Simulation summary

rVV10 predicts that beta-InSe (-1% uniaxial deformation along [11̄00]) has a strain energy per atom of 0.433 meV atom⁻¹ and a σ (uniaxial, tension positive) of -0.443 GPa.
GFN1-xTB (tight binding) predicts that InGaAl₄P₆ (space group P3m1) (-1% (0001) biaxial strain) has a strain energy per atom of 2.038 meV atom⁻¹ and an avg. in-plane stress (+ = tension) of -1.492 GPa.
MACE-MPA-0 (machine-learned potential) gives RbLiCd₃O₄ (space group Cm) (+1% uniaxial deformation along [010]) a strain energy per atom of 0.330 meV atom⁻¹ and a σ (uniaxial, tension positive) of 0.640 GPa.
DFT (PBEsol) predicts that ScAl3N4 (space group P3m1) (-3% biaxial strain in the (0001) plane, other dimensions held) has a strain energy per atom of 30.03 meV atom⁻¹ and an avg. in-plane stress (+ = tension) of -14.94 GPa.
DFT (r2SCAN) gives Sn₂Ge₂SSe₃ (space group R3m) (-0.75% uniaxial deformation along [112̄0]) a strain energy per atom of 0.206 meV atom⁻¹ and a σ (uniaxial, tension positive) of -0.330 GPa.
DFT (PBEsol) predicts that BeO (space group F4̄3m) (+3% (001) biaxial strain) has a strain energy per atom of 12.44 meV atom⁻¹ and an avg. in-plane stress (+ = tension) of 9.519 GPa.
DFT (r2SCAN) predicts that GaAlP2 (space group R-3m) (+1% biaxial strain in the (0001) plane) has a strain energy per atom of 2.336 meV atom⁻¹ and an avg. in-plane stress (+ = tension) of 1.845 GPa.
DFT (PBEsol) gives CuHg₂BS₄ (space group I4̄) (+1.5% uniaxial deformation along [100]) a strain energy per atom of 0.746 meV atom⁻¹ and a σ (uniaxial, tension positive) of 0.860 GPa.
DFT (r2SCAN) predicts that TaMnIrAl (space group F4̄3m) (+1.5% uniaxial deformation along [111]) has a strain energy per atom of 3.513 meV atom⁻¹ and a σ (uniaxial, tension positive) of 5.268 GPa.
DFT (PBEsol) gives La4N2S3 (space group C2/c) (+1.5% uniaxial strain along [010]) a strain energy per atom of 1.779 meV atom⁻¹ and a σ (uniaxial, tension positive) of 1.644 GPa.
hybrid DFT (HSE06) gives InBSb₂ (space group P4̄m2) (-1% uniaxial deformation along [100]) a strain energy per atom of 0.816 meV atom⁻¹ and a σ (uniaxial, tension positive) of -1.016 GPa.
MACE-MPA-0 (machine-learned potential) gives SrGaN (space group P4/nmm) (-2% uniaxial deformation along [100]) a strain energy per atom of 1.832 meV atom⁻¹ and a σ (uniaxial, tension positive) of -1.527 GPa.
DFT (PBEsol) predicts that InPO₄ (space group Cmmm) (+1.8% [010]/[100] shear strain) has a strain energy per atom of 0.314 meV atom⁻¹ and a shearing stress (τ) of 0.591 GPa.
PET-OMat-S (machine-learned potential) gives HfRuRhGa (space group F4̄3m) (+4.5% biaxial strain parallel to (001), zero out-of-plane strain) a strain energy per atom of 76.50 meV atom⁻¹ and an avg. in-plane stress (+ = tension) of 15.99 GPa.
GFN1-xTB (tight binding) gives Sn₃SiGe₄ (space group Amm2) (+1% biaxial strain parallel to (100), zero out-of-plane strain) a strain energy per atom of 2.377 meV atom⁻¹ and an avg. in-plane stress (+ = tension) of 1.472 GPa.
r2SCAN+D3(BJ) predicts that TiS₃ (space group Cmcm) (+0.75% (010) biaxial strain) has a strain energy per atom of 1.040 meV atom⁻¹ and an avg. in-plane stress (+ = tension) of 1.173 GPa.
DFT-LDA gives Au (+1.5% (111) biaxial strain) (remark: doubtful) a strain energy per atom of 3.064 meV atom⁻¹.
DFT (r2SCAN) gives Li₃BrICl (space group Cc) (-0.75% (100) biaxial strain) a strain energy per atom of 0.352 meV atom⁻¹ and an avg. in-plane stress (+ = tension) of -0.296 GPa.
MACE-MPA-0 (machine-learned potential) gives La₆MoO₁₂ (space group R3̄) (+1.5% (101̄0) biaxial strain) a strain energy per atom of 3.858 meV atom⁻¹ and an avg. in-plane stress (+ = tension) of 2.466 GPa.
DFT (r2SCAN) gives Ga5P3Sb2 (space group R3m) (+0.8% uniaxial strain along [11-20]) a strain energy per atom of 0.496 meV atom⁻¹ and a σ (uniaxial, tension positive) of 0.844 GPa.
r2SCAN+D3(BJ) predicts that Cu₄SnSiS₆ (space group Cm) (-2.4% (001) biaxial strain) has a strain energy per atom of 10.39 meV atom⁻¹ and an avg. in-plane stress (+ = tension) of -3.839 GPa.
MACE-MPA-0 (machine-learned potential) gives Rb₃KI₄ (space group Cmmm) (-3% biaxial strain parallel to (001), zero out-of-plane strain) a strain energy per atom of 7.010 meV atom⁻¹ and an avg. in-plane stress (+ = tension) of -0.807 GPa.
DFT (PBEsol) predicts that Be2Al2Si2P5N (space group P1) (-1.2% uniaxial strain along [100]) has a strain energy per atom of 1.200 meV atom⁻¹ and a σ (uniaxial, tension positive) of -2.029 GPa.
DFT (PBEsol) predicts that orthorhombic BaSi2 (space group Pnma) (-1.6% biaxial strain in the (010) plane) has a strain energy per atom of 3.020 meV atom⁻¹ and an avg. in-plane stress (+ = tension) of -1.126 GPa.
DFT (PBEsol) gives MgZnS₂ (space group P3m1) (+2.4% biaxial strain parallel to (0001), zero out-of-plane strain) a strain energy per atom of 9.736 meV atom⁻¹ and an avg. in-plane stress (+ = tension) of 3.313 GPa.
r2SCAN+D3(BJ)-ATM predicts that Cu2HgSnTe4 (space group I-42m) (+1.5% biaxial strain in the (001) plane) has a strain energy per atom of 2.236 meV atom⁻¹ and an avg. in-plane stress (+ = tension) of 0.793 GPa.
BLYP predicts that rhombohedral KNbO3 (space group R3m) (+3% uniaxial strain along [11-20]) has a strain energy per atom of 2.070 meV atom⁻¹ and a σ (uniaxial, tension positive) of 2.405 GPa.
PET-OMat-S (machine-learned potential) predicts that YSc2GaN4 (space group Cmmm) (-1.6% biaxial strain in the (001) plane) has a strain energy per atom of 7.113 meV atom⁻¹ and an avg. in-plane stress (+ = tension) of -6.024 GPa.
WC predicts that B3 BeS (-1% (111) biaxial strain) has a strain energy per atom of 2.301 meV atom⁻¹ and an avg. in-plane stress (+ = tension) of -2.403 GPa.
DFT (PBEsol) predicts that CsK₂RbAu₂P₂ (space group Pm) (-1% (001) biaxial strain) has a strain energy per atom of 0.412 meV atom⁻¹ and an avg. in-plane stress (+ = tension) of -0.224 GPa.
PET-OMat-S (machine-learned potential) gives Sc₂Te (space group I4/mmm) (+3% biaxial strain parallel to (001), zero out-of-plane strain) a strain energy per atom of 17.92 meV atom⁻¹ and an avg. in-plane stress (+ = tension) of 3.796 GPa.
DFT (PBEsol) gives cubic Li₃Sb (+3% biaxial strain parallel to (001), zero out-of-plane strain) a strain energy per atom of 6.470 meV atom⁻¹ and an avg. in-plane stress (+ = tension) of 1.955 GPa.